{"formula": "SnZrS4", "case": "nanosheet", "xc": "r2SCAN meta-GGA", "IP [eV]": 6.9}
{"formula": "GaSBr", "sg": "Pmn21", "case": "sheet, 3 layers", "xc": "HSE06+D3", "IP [eV]": 7.5}
{"formula": "VAgCs2S4", "sg": "No. 70", "case": "(010) facet, film 17.4 angstroms in thickness", "xc": "HISS", "IP [eV]": 5.3}
{"formula": "TlScGeCl6", "case": "(11-20)-oriented slab, ~10 Å thick, indexed on the ordered crystal's axes", "xc": "DFT (PBEsol)", "IP [eV]": 6.6}